{"formula": "Ca5Sm2Rh", "sg": "C2/m", "xc": "r2SCAN, from the optical spectrum", "plasma energy of the free electrons [eV]": 2.31}
{"formula": "CsGaSb2", "sg": "No. 33", "xc": "r2SCAN+rVV10", "magnetic moment [μB/atom]": 0.0}
{"formula": "Be3Sn2P4Se", "sg": "No. 119", "xc": "DFT (r2SCAN)", "volume [Å³/atom]": 20}
{"formula": "LiAl2C2", "sg": "No. 164", "xc": "DFT (PBEsol)", "density [g/cm³]": 2.60, "energy above competing phases [meV/atom]": 256, "states at Fermi level [per eV per atom]": 0.52}
{"formula": "V2Mo2O11", "sg": "No. 44", "xc": "r2SCAN+rVV10", "density [g/cm³]": 4.24, "energy above competing phases [meV/atom]": 37, "cohesive energy [eV/atom]": 5.80}
{"formula": "LiNiAsO4", "sg": "No. 74", "xc": "a learned potential, quasi-harmonic to first order, on a structure that the potential relaxed and DFT didn't", "mean linear thermal expansion at 300 K by a learned potential [10⁻⁶/K]": 9.5, "mean linear thermal expansion from 300 to 1000 K by a learned potential [10⁻⁶/K]": 11.5, "mean Grüneisen parameter at 300 K by a learned potential": 1.34, "thermal pressure coefficient at 300 K by a learned potential [MPa/K]": 4.18, "thermal expansion along a at 300 K by a learned potential [10⁻⁶/K]": 15.2, "thermal expansion along b at 300 K by a learned potential [10⁻⁶/K]": 7.1}
{"formula": "LaFe3IrSb12", "sg": "No. 148", "case": "temperature: 300", "xc": "hybrid DFT (HSE06)", "lattice thermal conductivity in its best direction at 300 K by the Boltzmann equation in HSE06 [W/(m K)]": 1.88, "mean lattice thermal conductivity with one isotope of each element at 300 K by the Boltzmann equation in HSE06 [W/(m K)]": 1.83, "share of the heat-carrying phonons' scattering that is by four-phonon collisions at 300 K by the Boltzmann equation in HSE06 [%]": 15.9, "free path beyond which half of the heat is carried at 300 K by the Boltzmann equation in HSE06 [nm]": 8.8, "lattice thermal conductivity along a at 300 K by the Boltzmann equation in HSE06 [W/(m K)]": 1.78, "lattice thermal conductivity along b at 300 K by the Boltzmann equation in HSE06 [W/(m K)]": 1.78}
{"formula": "SrLa2Si2O8", "sg": "No. 166", "xc": "r2SCAN+rVV10", "formation energy [eV/atom]": -3.5}
{"formula": "LiLa2O2(AsO4)", "sg": "No. 13", "xc": "DFT (r2SCAN)", "calculated band gap [eV]": 4.5}
{"formula": "Ge5AsTe4", "sg": "No. 139", "xc": "r2SCAN+rVV10", "density [g/cm³]": 6.36, "energy above competing phases [meV/atom]": 113, "cohesive energy [eV/atom]": 3.29, "states at Fermi level [per eV per atom]": 0.41}
{"formula": "Sr2WO5", "sg": "Pnma", "xc": "r2SCANh, of the electrons alone, at long wavelengths", "birefringence": 0.066, "refractive index": 1.980}
{"formula": "MgBeSe2", "sg": "I-42d", "case": "temperature: 300", "xc": "Boltzmann equation in r2SCAN+rVV10", "mean lattice thermal conductivity at 300 K by the Boltzmann equation in r2SCAN [W/(m K)]": 18.59, "lattice thermal conductivity in r2SCAN with dispersion forces at 300 K in the worst direction [W/(m K)]": 17, "ratio of the best direction's lattice thermal conductivity to the worst's at 300 K by the Boltzmann equation in r2SCAN": 1.14, "mean width of the phonons, as a share of their frequency, at 300 K by the Boltzmann equation in r2SCAN [%]": 0.60, "share of the lattice thermal conductivity that is tunnelling between modes at 300 K by the Boltzmann equation in r2SCAN [%]": 1.00}
{"formula": "ZnThF6 (01-11)", "sg": "No. 166", "xc": "DFT (r2SCAN)", "remark": "perhaps lowered by a distortion", "surface energy [J/m2]": 0.3}
{"formula": "Gd3PSe3", "sg": "No. 221", "xc": "DFT (r2SCAN)", "volume [Å³/atom]": 27}
{"formula": "ZnGa2SnAs4 (102)", "sg": "No. 121", "xc": "r2SCAN+rVV10", "surface energy [J/m2]": 0.8}
{"formula": "TiP2O6S", "sg": "No. 43", "xc": "r2SCAN+rVV10", "density [g/cm³]": 2.75, "energy above competing phases [meV/atom]": 107, "cohesive energy [eV/atom]": 5.54}
{"formula": "LiBiTe2 (100)", "sg": "No. 141", "xc": "r2SCAN+rVV10", "surface energy [J/m2]": 0.3}
{"formula": "Tm11S14", "sg": "No. 12", "xc": "DFT (r2SCAN)", "volume [Å³/atom]": 22}
{"formula": "iron(III) oxyfluoride", "sg": "No. 31", "xc": "r2SCAN+U", "volume [Å³/atom]": 11}
{"formula": "Hf3TaC2N2", "sg": "No. 166", "xc": "DFT (r2SCAN)", "volume [Å³/atom]": 12}
{"formula": "BiMnSnO5", "sg": "No. 55", "xc": "r2SCAN+U", "shear modulus [GPa]": 56, "Young's modulus [GPa]": 144}
{"formula": "Ti2NbTe6", "sg": "No. 162", "xc": "r2SCAN+D4", "exfoliation energy [meV/Å²]": 19.0}
{"formula": "BiInSnGeTe6", "sg": "No. 146", "case": "temperature: 300", "xc": "Boltzmann equation in r2SCAN+rVV10", "mean lattice thermal conductivity at 300 K by the Boltzmann equation in r2SCAN [W/(m K)]": 1.46, "lattice thermal conductivity in its worst direction at 300 K by the Boltzmann equation in r2SCAN [W/(m K)]": 0.73, "ratio of the best direction's lattice thermal conductivity to the worst's at 300 K by the Boltzmann equation in r2SCAN": 2.51, "mean width of the phonons, as a share of their frequency, at 300 K by the Boltzmann equation in r2SCAN [%]": 2.67, "share of the lattice thermal conductivity that is tunnelling between modes at 300 K by the Boltzmann equation in r2SCAN [%]": 5.82}
{"formula": "Ho5Al4", "sg": "No. 193", "xc": "DFT (r2SCAN)", "density [g/cm³]": 7.04, "energy above competing phases [meV/atom]": 67, "states at Fermi level [per eV per atom]": 0.76}
{"formula": "HoScRu2B4", "sg": "No. 31", "xc": "r2SCAN with the coupling to phonons", "Sommerfeld coefficient γ in r2SCAN [mJ/(mol K²)]": 24.32}
{"formula": "ordered BeSe0.5S0.5", "sg": "No. 115", "xc": "DFT (r2SCAN)", "volume [Å³/atom]": 16}
{"formula": "Hg2VO3", "sg": "C2/m", "xc": "DFT (r2SCAN)", "volume [Å³/atom]": 17}
{"formula": "CuMn2P2N5", "sg": "No. 36", "xc": "hybrid DFT (HSE06)", "calculated least direct gap [eV]": 3.84}
{"formula": "Mg4Pt7Ga6", "sg": "No. 229", "xc": "DFT (r2SCAN)", "bulk modulus [GPa]": 143}
{"formula": "Nb2SnB", "sg": "P63/mmc", "case": "(10-10) surface", "xc": "DFT (PBEsol)", "work function [eV]": 4.2}
{"formula": "OsPTe", "sg": "No. 14", "xc": "r2SCAN+rVV10", "volume [Å³/atom]": 19}
{"formula": "ordered Ga1.25Al0.75O3", "sg": "No. 8", "xc": "hybrid DFT (HSE06)", "calculated band gap [eV]": 4.9}